DFT results

crystal & space group & case & theory & remark & result \\
\hline
polar Pca2₁ phase of ZrO$_{2}$ with 6.25 cat.% Ce & - & (111)-oriented film at +1% biaxial strain, single Zr$_{30}$Ce$_{2}$O$_{64}$ special quasirandom structure, lowest unconstrained polarization-switching path found for 32 formula units & HSE06 on r2SCAN+rVV10 geometries & not checked against measurements; its saddle is one of uniform reversal & switching barrier 26.5 meV per formula unit \\
isolated Ag(ads) at step B (triangular microfacet) of Mg(0001) & - & - & GGA-PBEsol & the same calculation in r2SCAN+rVV10 missed its lab check on barriers; the adatom is metastable, as it's lower once it enters or rearranges the surface & hopping barrier on the upper terrace 0.025 eV; hopping barrier along the step's foot 0.264 eV; barrier for descending the step by a hop, from its upper edge 0.301 eV; Ehrlich-Schwoebel barrier by a hop (descent saddle less terrace saddle) 0.187 eV; barrier for descending the step by exchange, from its upper edge 0.005 eV; Ehrlich-Schwoebel barrier by exchange (descent saddle less terrace saddle) -0.110 eV \\
amorphous In-Ga-Zn oxide (In:Ga:Zn = 5:1:6) & - & O atom (of a hydroxyl; neighbours Zn at 1.94 Å (which has 4 O), Zn at 1.95 Å (3 O); H at 0.976 Å; 0.98 Å from the defect) at interstitial H (charge -1; as a hydroxyl; nearest metals Zn at 2.5 Å, Zn at 2.6 Å, Ga at 2.6 Å, Zn at 2.7 Å and Zn at 3.0 Å) & r²SCAN & such values missed their lab check; a learned potential made the glass; it may ionize in a larger cell; metals trap two of the electrons, and in HSE06 such forms are almost never as stable as charge +1; includes a lasting rearrangement of the glass & quadrupole coupling C_Q of ¹⁷O -5.50 MHz; field-gradient asymmetry η 0.72 \\
Ru$_{2}$Al$_{3}$ & I4/mmm & free-standing wire, 0.63 nm across and running along [110],, modeled as a periodic Al$_{6}$Ru$_{4}$ cell of 10 atoms & r²SCAN & magnetic here, unlike the bulk, perhaps spuriously & largest atomic magnetic moment 0.47 μB; lowest atomic magnetic moment (negative if opposed to the largest) -0.01 μB; net sum of the atomic magnetic moments (per 10-atom cell) 1.84 μB \\